## YAgSeS (P2_1)
HSE06+SOC results
undoped electrical conductivity over relaxation time along the best-conducting direction at 900 K: 2.4e-05 ×10¹⁸ per Ω m s
undoped electrical conductivity over relaxation time along the second principal axis at 900 K: 2e-05 ×10¹⁸ per Ω m s
electrical conductivity divided by relaxation time (undoped, third-best conducting axis, 900 K): 1.7e-05 ×10¹⁸ per Ω m s

## Ba5Bi2OSe (P4/mmm)
r²SCAN+SOC results
remark: The undoped crystal's own electrons and holes change the coefficient by 10 μV/K or more up to 10¹⁸ per cm³ at 600 K and up to 10¹⁹ at 900 K, and the second set's often at heavier doping and lower temperature too. Those values hang on the gap, and on giving electrons and holes the same relaxation time. r2SCAN usually makes a gap too narrow. HSE06 gives these bands a gap of 0.44 eV
intrinsic a-axis conductivity normalised by the relaxation time τ at 300 K: 0.0057 ×10¹⁸ per Ω m s
intrinsic a-axis conductivity normalised by the relaxation time τ at 600 K: 0.24 ×10¹⁸ per Ω m s
intrinsic a-axis conductivity normalised by the relaxation time τ at 900 K: 1.0 ×10¹⁸ per Ω m s
σcc/τ at zero doping and T = 300 K: 0.00054 ×10¹⁸ per Ω m s
σcc/τ at zero doping and T = 600 K: 0.020 ×10¹⁸ per Ω m s
σcc/τ at zero doping and T = 900 K: 0.091 ×10¹⁸ per Ω m s

## La2ZnPdO6 (P2_1/c)
r²SCAN+SOC results
intrinsic σ/τ at 900 K: 0.00046 ×10¹⁸ per Ω m s

## Sr5As4 (Cmce)
r²SCAN+SOC results
remark: The undoped crystal's own electrons and holes change the coefficient by 10 μV/K or more up to 10¹⁸ per cm³ at 600 K and up to 10¹⁹ at 900 K, and the second set's often at heavier doping and lower temperature too. Those values hang on the gap, and on giving electrons and holes the same relaxation time. r2SCAN usually makes a gap too narrow. HSE06 gives these bands a gap of 1.03 eV
intrinsic a-axis conductivity normalised by the relaxation time τ at 600 K: 0.0012 ×10¹⁸ per Ω m s
intrinsic a-axis conductivity normalised by the relaxation time τ at 900 K: 0.013 ×10¹⁸ per Ω m s
undoped electrical conductivity over relaxation time along the b axis at 600 K: 0.023 ×10¹⁸ per Ω m s
undoped electrical conductivity over relaxation time along the b axis at 900 K: 0.32 ×10¹⁸ per Ω m s
σcc/τ at zero doping and T = 600 K: 0.035 ×10¹⁸ per Ω m s
σcc/τ at zero doping and T = 900 K: 0.47 ×10¹⁸ per Ω m s

## YWC2 (Pnma)
HSE06+SOC results
intrinsic a-axis conductivity normalised by the relaxation time τ at 300 K: 120 ×10¹⁸ per Ω m s
intrinsic a-axis conductivity normalised by the relaxation time τ at 600 K: 110 ×10¹⁸ per Ω m s
intrinsic a-axis conductivity normalised by the relaxation time τ at 900 K: 110 ×10¹⁸ per Ω m s
undoped electrical conductivity over relaxation time along the b axis at 300 K: 310 ×10¹⁸ per Ω m s
undoped electrical conductivity over relaxation time along the b axis at 600 K: 310 ×10¹⁸ per Ω m s
undoped electrical conductivity over relaxation time along the b axis at 900 K: 320 ×10¹⁸ per Ω m s

## Sr2CuGaO3S (P4/nmm)
r²SCAN+SOC results
remark: The undoped crystal's own electrons and holes change the coefficient by 10 μV/K or more up to 10¹⁸ per cm³ at 900 K, and the second set's often at heavier doping and lower temperature too. Those values hang on the gap, and on giving electrons and holes the same relaxation time. r2SCAN usually makes a gap too narrow. HSE06 gives these bands a gap of 2.05 eV
intrinsic σ/τ at 600 K: 6.7e-05 ×10¹⁸ per Ω m s
intrinsic σ/τ at 900 K: 0.0050 ×10¹⁸ per Ω m s

## YbGa2 (P63/mmc)
r²SCAN+SOC results
remark: The undoped crystal's own electrons and holes change the coefficient by 10 μV/K or more up to 10²¹ per cm³ at 300 K, up to 10²¹ at 600 K and up to 10²¹ at 900 K, and the second set's often at heavier doping and lower temperature too. Those values, of which some even have their sign reversed, hang on the overlap, and on giving electrons and holes the same relaxation time. r2SCAN can close a real gap
intrinsic σ/τ at 300 K: 79 ×10¹⁸ per Ω m s
intrinsic σ/τ at 600 K: 130 ×10¹⁸ per Ω m s
intrinsic σ/τ at 900 K: 170 ×10¹⁸ per Ω m s

## CsCl-type IrGa (Pm-3m)
r²SCAN+SOC results
remark: The undoped crystal's own electrons and holes change the coefficient by 10 μV/K or more up to 10²¹ per cm³ at 300 K, up to 10²¹ at 600 K and up to 10²¹ at 900 K, and the second set's often at heavier doping and lower temperature too. Those values, of which some even have their sign reversed, hang on the overlap, and on giving electrons and holes the same relaxation time
intrinsic σ/τ at 300 K: 470 ×10¹⁸ per Ω m s
intrinsic σ/τ at 600 K: 470 ×10¹⁸ per Ω m s
intrinsic σ/τ at 900 K: 470 ×10¹⁸ per Ω m s

## Sn3Se2S2 (C2/m)
r²SCAN+SOC results
remark: The undoped crystal's own electrons and holes change the coefficient by 10 μV/K or more up to 10¹⁸ per cm³ at 600 K and up to 10¹⁹ at 900 K, and the second set's often at heavier doping and lower temperature too. Those values, of which some even have their sign reversed, hang on the gap, and on giving electrons and holes the same relaxation time. r2SCAN usually makes a gap too narrow. HSE06 gives these bands a gap of 0.94 eV
intrinsic σ/τ at 300 K: 1.9e-05 ×10¹⁸ per Ω m s
intrinsic σ/τ at 600 K: 0.017 ×10¹⁸ per Ω m s
intrinsic σ/τ at 900 K: 0.21 ×10¹⁸ per Ω m s

## Ge3SeS2 (P21/m)
r²SCAN+SOC results
remark: The undoped crystal's own electrons and holes change the coefficient by 10 μV/K or more up to 10¹⁸ per cm³ at 600 K and up to 10¹⁹ at 900 K, and the second set's often at heavier doping and lower temperature too. Those values, of which some even have their sign reversed, hang on the gap, and on giving electrons and holes the same relaxation time. r2SCAN usually makes a gap too narrow. HSE06 gives these bands a gap of 0.88 eV
undoped electrical conductivity over relaxation time along the best-conducting direction at 300 K: 2.4e-05 ×10¹⁸ per Ω m s
undoped electrical conductivity over relaxation time along the best-conducting direction at 600 K: 0.022 ×10¹⁸ per Ω m s
undoped electrical conductivity over relaxation time along the best-conducting direction at 900 K: 0.27 ×10¹⁸ per Ω m s
undoped electrical conductivity over relaxation time along the second principal axis at 300 K: 1.8e-05 ×10¹⁸ per Ω m s
undoped electrical conductivity over relaxation time along the second principal axis at 600 K: 0.020 ×10¹⁸ per Ω m s
undoped electrical conductivity over relaxation time along the second principal axis at 900 K: 0.26 ×10¹⁸ per Ω m s

## CaCuScSe3 (P2_1/m)
HSE06+SOC results
undoped electrical conductivity over relaxation time along the best-conducting direction at 600 K: 0.00014 ×10¹⁸ per Ω m s
undoped electrical conductivity over relaxation time along the best-conducting direction at 900 K: 0.011 ×10¹⁸ per Ω m s
undoped electrical conductivity over relaxation time along the second principal axis at 600 K: 5.8e-05 ×10¹⁸ per Ω m s
undoped electrical conductivity over relaxation time along the second principal axis at 900 K: 0.0048 ×10¹⁸ per Ω m s
electrical conductivity divided by relaxation time (undoped, third-best conducting axis, 600 K): 5e-06 ×10¹⁸ per Ω m s
electrical conductivity divided by relaxation time (undoped, third-best conducting axis, 900 K): 0.00038 ×10¹⁸ per Ω m s

## half-Heusler HoNiBi
HSE06 results
intrinsic σ/τ at 300 K: 0.019 ×10¹⁸ per Ω m s
intrinsic σ/τ at 600 K: 0.80 ×10¹⁸ per Ω m s
intrinsic σ/τ at 900 K: 3.4 ×10¹⁸ per Ω m s

## Sb2Te3 (C2/m)
HSE06+SOC results
undoped electrical conductivity over relaxation time along the best-conducting direction at 300 K: 0.0019 ×10¹⁸ per Ω m s
undoped electrical conductivity over relaxation time along the best-conducting direction at 600 K: 0.22 ×10¹⁸ per Ω m s
undoped electrical conductivity over relaxation time along the best-conducting direction at 900 K: 1.4 ×10¹⁸ per Ω m s
undoped electrical conductivity over relaxation time along the second principal axis at 300 K: 0.0013 ×10¹⁸ per Ω m s
undoped electrical conductivity over relaxation time along the second principal axis at 600 K: 0.16 ×10¹⁸ per Ω m s
undoped electrical conductivity over relaxation time along the second principal axis at 900 K: 0.98 ×10¹⁸ per Ω m s

## Ta3AlC2 MAX phase
HSE06+SOC results
intrinsic σ/τ at 300 K: 24 ×10¹⁸ per Ω m s
intrinsic σ/τ at 600 K: 33 ×10¹⁸ per Ω m s
intrinsic σ/τ at 900 K: 45 ×10¹⁸ per Ω m s

## ThAs2 (thorium diarsenide) (Pnma)
HSE06+SOC results
intrinsic a-axis conductivity normalised by the relaxation time τ at 300 K: 22 ×10¹⁸ per Ω m s
intrinsic a-axis conductivity normalised by the relaxation time τ at 600 K: 24 ×10¹⁸ per Ω m s
intrinsic a-axis conductivity normalised by the relaxation time τ at 900 K: 28 ×10¹⁸ per Ω m s
undoped electrical conductivity over relaxation time along the b axis at 300 K: 17 ×10¹⁸ per Ω m s
undoped electrical conductivity over relaxation time along the b axis at 600 K: 19 ×10¹⁸ per Ω m s
undoped electrical conductivity over relaxation time along the b axis at 900 K: 24 ×10¹⁸ per Ω m s

## TaRhSi (Pnma)
r²SCAN+SOC results
remark: The undoped crystal's own electrons and holes change the coefficient by 10 μV/K or more up to 10²¹ per cm³ at 300 K, up to 10²¹ at 600 K and up to 10²¹ at 900 K, and the second set's often at heavier doping and lower temperature too. Those values hang on the overlap, and on giving electrons and holes the same relaxation time. HSE06 gives these bands no gap
intrinsic a-axis conductivity normalised by the relaxation time τ at 300 K: 46 ×10¹⁸ per Ω m s
intrinsic a-axis conductivity normalised by the relaxation time τ at 600 K: 48 ×10¹⁸ per Ω m s
intrinsic a-axis conductivity normalised by the relaxation time τ at 900 K: 51 ×10¹⁸ per Ω m s
undoped electrical conductivity over relaxation time along the b axis at 300 K: 68 ×10¹⁸ per Ω m s
undoped electrical conductivity over relaxation time along the b axis at 600 K: 73 ×10¹⁸ per Ω m s
undoped electrical conductivity over relaxation time along the b axis at 900 K: 79 ×10¹⁸ per Ω m s